DFT results

At the TPSS level, the Hf-Pt-Ni compound HfPt<sub>2</sub>Ni (I4/mmm) shows a formation energy of -0.88 eV/atom. At the PET-OMAD-S (machine-learned potential) level, InCdAsS (R3m) shows a formation energy of -0.40 eV/atom. According to LDA, MgPbSSe (P4/mmm) has a formation energy of -0.84 eV/atom. At the WC level, Ti3NbCN3 (P4/mmm) (remark: doubtful: it includes the strain energy of another functional's geometry) shows a formation energy of -1.72 eV/atom. According to MS1, CuScSSe (P3m1) has a formation energy of -1.25 eV/atom. At the MACE-MPA-0 (machine-learned potential) level, In<sub>2</sub>SeBrCl<sub>3</sub> (Fmm2) shows a formation energy of -0.67 eV/atom. According to PET-OMAD-S (machine-learned potential), Hg<sub>3</sub>S<sub>2</sub>Te (P6<sub>3</sub>mc) has a formation energy of -0.14 eV/atom. At the BLYP level, the V-Ir compound VIr<sub>3</sub> (Pmmn) (remark: doubtful: it includes the strain energy of another functional's geometry) shows a formation energy of -0.40 eV/atom. According to rVV10, HfZrTiS2Se4 (Cm) has a formation energy of -1.35 eV/atom. According to optB86b-vdW, BSi<sub>2</sub>Bi (I-42d) (remark: doubtful: it includes the strain energy of another functional's geometry) has a formation energy of 0.30 eV/atom. According to PET-OMat-S (machine-learned potential), rubidium sodium zinc selenide (RbNaZnSe<sub>2</sub>) (I-4m2) has a formation energy of -0.91 eV/atom. At the HSE06 level, gallium aluminum sulfide (GaAlS<sub>3</sub>) (R32) (remark: doubtful: it includes the strain energy of another functional's geometry) shows a formation energy of -0.86 eV/atom. At the HSE06 level, Li2ZnSnSTe3 (Cm) (remark: doubtful: it includes the strain energy of another functional's geometry) shows a formation energy of -0.73 eV/atom. At the PBEsol level, Lu3N2 (R-3m) shows a formation energy of -1.50 eV/atom. At the r2SCAN+rVV10 level, zirconium gallium iron nitride (Zr<sub>6</sub>Ga<sub>2</sub>FeN<sub>3</sub>) (C2/m) shows a formation energy of -1.16 eV/atom. According to SCAN+rVV10, sodium bismuth tin oxide (NaBiSn<sub>2</sub>O<sub>6</sub>) (Imm2) has a formation energy of -1.73 eV/atom.